CH3CH2CH2CH2 adsorbed on Al/Sc-terminated Al3Sc(111)
functional: RPBE//rev-vdW-DF2
remark: the same calculation in rev-vdW-DF2 missed its lab check
formation energy w.r.t. CH4(g) + H2(g): 3.24 eV

YCuIn in P-62m, r2SCAN structure
functional: r2SCAN + Boltzmann transport with a constant relaxation time
remark: this method missed its lab check on Hall coefficients for a constant mean free path; so anisotropic that a polycrystal's value can lie far from the mean
low-field ordinary Hall constant at 295 K for a field applied along the a direction (positive if hole-like): 2.42 ×10⁻¹⁰ m³/C
low-field ordinary R_H (295 K, H ∥ c): 21.8 ×10⁻¹⁰ m³/C
direction-averaged ordinary low-field Hall coefficient R_H at 295 K (negative for electrons): 8.87 ×10⁻¹⁰ m³/C

the aqueous cleavage of the Si-Ge bond of SiHF2-GeH3 (a cluster model of SiGe) by HF2⁻, 3 further explicit waters, etchant at 1 mol/L, associative path
functional: ωB97M-V/C-PCM//B3LYP-D4
remark: this method missed its lab check
Gibbs energy change ΔG for forming the prereaction complex from the separated reactants at 25 °C: 29.9 kJ mol⁻¹
free energy of intermediate 1 (adduct) at 25 °C with respect to the separated reactants: -2.8 kJ mol⁻¹
relative Gibbs energy of TS2 (Si-F formation and H transfer, 25 °C, separated reactants = 0): 26.0 kJ mol⁻¹
G(INT2, adduct) − G(separated reactants) at 25 °C: 26.4 kJ mol⁻¹
Gibbs free energy of TS3 (Si-Ge bond cleavage) relative to the separated reactants at 25 °C: 39.7 kJ mol⁻¹
Gibbs energy at 25 °C of the third reaction intermediate (bond broken, new group bonded to the center) minus that of the separated reactants: -6.5 kJ mol⁻¹

GeH4–graphene adsorption complex (freestanding sheet), associative (non-dissociative) adsorption at 0.77 nm⁻²
functional: rev-vdW-DF2//r2SCAN+rVV10
remark: not checked against measurements
binding energy to the surface (negative if bound): -0.21 eV

transition state in the aqueous cleavage of the Si-Cl bond of SiCl(OH)2-Cl by OH⁻, 3 further explicit waters, etchant at 1 mol/L, direct path with no adduct; at this point: Si-O forms, Si-Cl breaks and 3 H transfers
functional: ωB97M-V/SMD//B3LYP-D4
Wiberg bond order between the central Si and the leaving Cl: 0.62
IAO-derived charge of the silicon center: 1.57 e
IAO partial charge of the leaving chlorine atom: -0.52 e
WBI of the forming Si–O bond: 0.22

(110)-oriented SrTiO3/BaZrO3 perovskite superlattice, 3 and 1 cation planes in turn, stress-free, space group Pmc21, pseudocubic axes a ≤ b
functional: DFT-LDA
remark: not checked against measurements; the cell is polar, so this may be a frozen ferroelectric's response; its symmetry isn't settled; omits the quantum motion that keeps real SrTiO3 non-polar
P_ion (formal charges): 16.6 μC/cm2

polar o-HfO2 co-doped on the cation sublattice with Lu (12.5%) and Nb (12.5%), zero external stress, random alloy modelled by one Hf24Lu4Nb4O64 SQS
functional: DFT-LDA
remark: not checked against measurements
bulk modulus (Voigt–Reuss–Hill average): 225 GPa
Hill-averaged shear modulus: 113 GPa

ferroelectric orthorhombic (Pca2_1) HfO2 with 3.12% uncompensated oxygen vacancies (per O site), monodomain (111) film under 0% biaxial epitaxial strain, Hf32O62 cell, long axis along 1, polarization (relative to fluorite) along 3
functional: DFT (PBEsol)
remark: not checked against measurements
C11: 387 GPa
C22: 383 GPa
C33: 358 GPa
C23: 124 GPa
C13: 116 GPa
C12: 153 GPa

C2H2 adsorbed on Co/Si-terminated CoSi(100)
functional: rev-vdW-DF2
ΔE_ZPE upon adsorption: 0.1 eV
q_Bader(ads): -1.10 e
work-function difference between the surface with and without the adsorbate, one adsorbate per 1.17 nm²: -0.15 eV
highest harmonic vibrational frequency of the adsorbate: 3033 cm⁻¹

baddeleyite-type HfO2, In substitutional on Hf paired with an O vacancy defect (InHf–VO), O site with 3 Hf ligands, mean bond length 2.08 Å, net spin moment 0 μB when the charge is +1 and 1 μB when it is 0
functional: r2SCAN meta-GGA
remark: one charge is never the lowest (negative U); this method missed its lab check
(+/0) charge transition level above the VBM: 2.96 eV
donor ionization energy (+/0): 1.63 eV

Al2O3 in non-crystalline form, reaction Al-O + H2O → Al-OH + H-O of one molecule with one Al-O bond, for cleavage of one 1.72 Å bond selected for a low transition-state energy, where the attacked Al has 4 O neighbors and the departing O has 3 Al neighbors, with angles of 127° and 148° to the bond at that O
functional: rev-vdW-DF2 on r2SCAN+rVV10 geometries
remark: the same calculation in r2SCAN+rVV10 missed its lab check on reaction energies; a learned potential made the glass; other bonds change too; the search is unsure in glasses with a metal; the attacked bond doesn't fully break; includes a lasting rearrangement of the glass
energy of reaction from the separated gas molecule and glass, negative when energetically favored: -0.57 eV

B at the coincidence interface of Ir(111) with Ti(0001), one solute atom per 1.02 nm², matched at 16:13 surface cells, rotated by 13.9°, Ti strained by 2.7% and 2.7%
functional: DFT (PBEsol)
remark: not checked against measurements; an idealized interface, with no sites tried inside the Ti; the interface's composition is only metastable
minimum segregation energy over all sites, relative to an interstitial site in bulk Ir (negative if bound): -1.54 eV

α-quartz SiO2 in P3221, F on O's site next to a vacancy of O, charge 0, spin 1/2, about C1 symmetry, nucleus: O with 2 Si at 1.62 to 1.65 Å, 1.65 Å from the atom with the most spin, the lower in isotropic coupling's size of 2 such
functional: HSE06 hybrid DFT
isotropic hyperfine parameter a for ¹⁷O: -11.3 MHz
¹⁷O dipolar hyperfine coupling T (A∥ = a_iso + 2T): -10.9 MHz
¹⁷O C_Q: -4.87 MHz
asymmetry of the EFG tensor: 0.30
local spin population from Voronoi analysis: 0.062 electrons
N_s↑ − N_s↓ in the atom's PAW sphere: 0.002 electrons

clean (111) facet of Cu, (cyclopentadienyl)tris(dimethylamido)hafnium adsorbed on a full inhibitor layer of pivalic acid (bound by tBuCOOH → C5H9O2* + ½ H2; 3.4 per nm²), less one molecule per cell,, 1.48 nm² supercell
functional: r2SCAN+rVV10
remark: the inhibitors move aside, over an unknown barrier
d_min(C_molecule–Cu_surface): 2.66 angstrom
z(Hf, precursor) − z(top heavy atom, undisturbed layer): 0.2 angstrom
Q_Bader(adsorbate): 0.08 e

m-ZrO2, Os substitutional on Zr (OsZr), spin magnetic moments of 3 and 2 μB in charge states +1 and 0, respectively
functional: HISS
remark: such barriers missed their lab check, and real ones can be far lower
Marcus barrier for conduction-band electron capture by the +1 charge state: 1.14 eV

reaction cyclo[C(CH2CH3)CH2CH2CHCH]* → EtCpH* + H* on Rh(211), EtCpH: 1-ethylcyclopentadiene
functional: RPBE//rev-vdW-DF2
transition-state energy relative to the adsorbed reactant: 0.33 eV

breaking of the Sn-O bond in a cluster model of SnO2, Sn(OH)3-OSn(OH)3, on reaction with HF2⁻ in the aqueous phase, microsolvated by 3 extra waters, 1 mol/L etchant, metal binds the entering ligand first
functional: PBE0-D3(BJ)/SMD//B3LYP-D4
remark: this method missed its lab check; includes the metal's uptake of water; the metal may hold too few waters; forms with a further bridge, which can be much lower, were left out
relative free energy of the product complex (PC) at 25 °C, with the sum of the isolated reactants set to zero: -85.8 kJ mol⁻¹

gas-phase ion-pair formation e⁻ + NEt → C2H5⁻ + N⁺ + e⁻, parent molecule: ethylnitrene
functional: B2GP-PLYP-D3(BJ)//ωB97X-D3(BJ)
remark: not checked against measurements
thermochemical threshold E_th(0 K): 17.88 eV

one Mo atom on free-standing pristine monolayer h-BN, at 6% biaxial tension, where it lands
functional: r2SCAN+rVV10
remark: this method missed its lab check
atom-to-midplane distance of the sheet: 2.76 angstrom

gaseous MoCl3(OiPr), name: trichloro(isopropoxo)molybdenum
functional: binary-encounter-Bethe (BEB) theory on Hartree-Fock orbitals with an ωB97M-V threshold
remark: not checked against measurements; Hartree-Fock's electronic state may differ from DFT's
maximum total electron ionization cross section σ_max: 21.4 Å²
peak position of the electron-impact ionization cross section: 78 eV

amorphous gallium zinc oxide (Ga:Zn = 2:1 in atomic ratio) with interstitial oxygen, site relaxing to a peroxide at q = 0, first O: d(O–Ga) = 1.94, 1.96 Å, second O: d(O–Ga) = 1.89 Å, d(O–Zn) = 2.33 Å
functional: HISS
remark: a learned potential made the glass; not checked against measurements, and a related check on crystals missed; a single hole may be bound too weakly; one site in one model
(0/−) charge transition level below the CBM: 2.05 eV
(−/2−) charge transition level below the CBM: 2.18 eV
acceptor ionization energy (0/−): 1.75 eV
(−/2−) charge transition level above the VBM: 1.61 eV

ScPd in Pm-3m, cubic, structure optimized with r2SCAN
functional: LAK + Boltzmann transport with a constant relaxation time
remark: the same calculation in r2SCAN missed its lab check on Hall coefficients for a constant mean free path
normal Hall coefficient at 295 K (low field, negative for n-type conduction): -0.307 ×10⁻¹⁰ m³/C

gaseous AlHCl2
functional: PBE0-D3(BJ)
electric dipole moment: 1.05 D
E_HOMO: -9.34 eV
calculated HOMO/LUMO gap, ΔE(H-L): 7.85 eV
zero-point energy: 25.9 kJ mol⁻¹
standard molar entropy at 298 K: 289 J/(mol K)

antipolar o-Hf0.5Zr0.5O2 (Pbca) containing 6.25% Gd and 6.25% Sc on a cation basis plus compensating V_O on 3.12% of the O sublattice, zero external stress, random alloy modelled by one Hf14Zr14Gd2Sc2O62 SQS
functional: r2SCAN meta-GGA
remark: not checked against measurements
smallest pseudocubic lattice constant: 5.071 angstrom
intermediate pseudocubic lattice constant: 5.114 angstrom
longest cell edge in the pseudocubic setting: 5.241 angstrom

amorphous indium-gallium oxide (1:5 In:Ga), In atom (bonded to 5 O at 2.08 to 2.20 Å), quenched structure 1, no defects
functional: r2SCAN with semicore states
remark: such values missed their lab check, which had only other elements; a learned potential made the glass
¹¹⁵In NMR quadrupolar coupling parameter C_Q: 353 MHz

loss of one H atom from adsorbed CNH2 to the surface, forming CNH* and H*, on Si-terminated CoSi2(111)
functional: harmonic transition-state theory on optB88-vdW//rev-vdW-DF2
remark: the same calculation in rev-vdW-DF2 missed its lab check on barriers
log₁₀ of the forward rate constant k_f (s⁻¹) at 200 °C: 2.5
log₁₀ of the forward rate constant k_f (s⁻¹) at 300 °C: 4.3
log₁₀ of the forward rate constant k_f (s⁻¹) at 400 °C: 5.6
log10 of the reverse rate coefficient in s⁻¹ per surface site at 300 °C, for unit coverages of the reacting species: 2.9

Ru(0001) with adsorbed CO2
functional: rev-vdW-DF2
remark: this method missed its lab check
ΔE_ads (negative for stable adsorption): -0.50 eV
ΔE_f (vs. H2O(g), CH4(g), H2(g)): 1.48 eV

reaction Ti(N(CH3)2)2Cl2* + H* → Ti(N(CH3)2)Cl2* + HN(CH3)2* on Si-terminated C54-TiSi2(111)
functional: harmonic transition-state theory on optB88-vdW//rev-vdW-DF2
remark: the same calculation in rev-vdW-DF2 missed its lab check on barriers
log10 of the forward rate constant in site⁻¹ s⁻¹ at 200 °C and unit coverages: 0.6
log10 of the forward rate constant in site⁻¹ s⁻¹ at 300 °C and unit coverages: 3.0
log10 of the forward rate constant in site⁻¹ s⁻¹ at 400 °C and unit coverages: 4.6
log10 of the reverse rate coefficient in s⁻¹ per surface site at 300 °C, for unit coverages of the reacting species: 4.0

a perfect crystal of CsCl-type NiAl, pulled normal to (111) at 0 K with the lateral lattice held and no shear, in its smallest cell, which allows no slip
functional: r2SCAN meta-GGA
mean lateral stress (at the highest normal stress, tension positive): 14.8 GPa

clean (110) facet of Mo, (ethylcyclopentadienyl)(pyrrolyl)ruthenium adsorbed, 1.12 nm² supercell, gas pressure 10 Pa
functional: transition-state theory on optB88-vdW//r2SCAN+rVV10
remark: not checked against measurements; the adsorbed molecule has a nearly broken bond
log10 of the equilibrium fractional coverage by the intact molecule at 250 °C, ignoring reactions: 0.0

HfS2 bilayer with antiparallel layers shifting laterally from AbC AcB to AbC BaC stacking order, under a normal load of 4 GPa, stacking sequence read from the bottom, uppercase = anion
functional: optB86b-vdW
remark: not checked against measurements; sensitive to the choice of valence shells
Frenkel-Kontorova shear soliton energy: 1.101 eV/nm
formation energy of a tensile domain wall within the FK model: 1.715 eV/nm
Frenkel–Kontorova soliton width for a tensile wall: 4.43 nm

PtAl in P2_13, cubic, suspended (111)-oriented film, 1.69 nm in thickness,, 24 atomic planes, top and bottom surfaces differ, upper one terminated by Pt and cut 0.87 Å above the nearest underlying Al plane
functional: PBEsol + non-self-consistent spin-orbit coupling on rescaled r2SCAN geometries
DOS at E_F: 0.271 states/(eV atom)